Computed values

Formula  System  Theory  Remark  Result
HF-mediated Si–N bond breaking with H₃O⁺ participation in the Si(NH₂)₃-NHSi(OH)₃ cluster model of SiN_x in aqueous media  3 further explicit waters, etchant at 1 mol/L, its parts already together, associative path  PBE0-D3(BJ)/SMD//B3LYP-D4  this method missed its lab check; in ωB97M-V/SMD it lies below a neighboring minimum, so is no barrier from that side  Gibbs energy of the fourth transition state relative to the separated reactants (2 H transfers, 25 °C) -104.3 kJ/mol; Gibbs energy of the sixth transition state relative to the separated reactants (H transfer, 25 °C) -135.2 kJ/mol
Ta–O bond-breaking reaction with two HF in aqueous etching of Ta₂O₅, modeled by the TaO(OH)₂-OTaO(OH)₂ cluster  3 further explicit waters, etchant at 1 mol/L, its parts already together, a path on which the metal first binds the new group  ωB97M-V/SMD//B3LYP-D4  this method missed its lab check; no saddle was found, so a constrained structure stands in for it; includes the metal's uptake of water; the metal may hold too few waters; forms with a further bridge, which can be much lower, were left out  Gibbs energy of the fourth transition state relative to the separated reactants (Ta-O breaks, 25 °C) -106.1 kJ/mol
Ge-Ge bond cleavage in Ge(OH)F₂-GeH₃ (a cluster model of germanium) by HF₂⁻ in aqueous solution  3 further explicit waters, etchant at 1 mol/L, associative path  PBE0-D3(BJ)/SMD//B3LYP-D4  this method missed its lab check  Gibbs energy of the fourth transition state relative to the separated reactants (2 H transfers, 25 °C) 123.8 kJ/mol; Gibbs energy of the product complex relative to the separated reactants (25 °C) 10.9 kJ/mol
aqueous oxidation of the Si-Si bond of SiF3-SiF3 (a cluster model of silicon) by peracetic acid  3 further explicit waters, etchant at 1 mol/L, multistep oxidation  ωB97M-V/SMD//B3LYP-D4  this method missed its lab check; no saddle was found, so a constrained structure stands in for it  Gibbs energy of the fourth transition state relative to the separated reactants (Si-O breaks and H transfer, 25 °C) -4.5 kJ/mol
the aqueous cleavage of the Si-O bond of SiF3-OSi(OH)3 (a cluster model of SiO2) by water (helped by acetic acid)  3 further explicit waters, etchant at 1 mol/L, associative path  r2SCAN-D4/SMD//B3LYP-D4  this method missed its lab check  Gibbs energy of the fourth transition state relative to the separated reactants (Si-O breaks, 25 °C) 29.0 kJ/mol; Gibbs energy of the product complex relative to the separated reactants (25 °C) 16.2 kJ/mol
cleavage of the Si–Ge bond by aqueous F⁻ in the SiF₃-Ge(SiH₃)₃ cluster model of SiGe  3 further explicit waters, etchant at 1 mol/L, associative path  LC-ωPBE-D3(BJ)/SMD//B3LYP-D4  this method missed its lab check; in ωB97M-V/SMD it lies below a neighboring minimum, so is no barrier from that side  Gibbs energy of the fourth transition state relative to the separated reactants (H transfer, 25 °C) 4.1 kJ/mol
attack of HF(aq) that breaks the Si–N bond of SiF₃-N(SiH₃)₂ (a cluster representing silicon nitride)  2 further explicit waters, etchant at 1 mol/L, associative path  ωB97M-V/SMD//B3LYP-D4  this method missed its lab check; no saddle was found, so a constrained structure stands in for it  Gibbs energy of the fourth transition state relative to the separated reactants (Si-N breaks, 25 °C) -8.1 kJ/mol
attack of aqueous HF₂⁻ that breaks the Si–Si bond of the Si cluster model SiF₃-SiF₃  3 further explicit waters, etchant at 1 mol/L, associative path  r2SCAN-D4/SMD//B3LYP-D4  this method missed its lab check; in ωB97M-V/SMD it lies below a neighboring minimum, so is no barrier from that side  Gibbs energy of the fourth transition state relative to the separated reactants (2 H transfers, 25 °C) -60.4 kJ/mol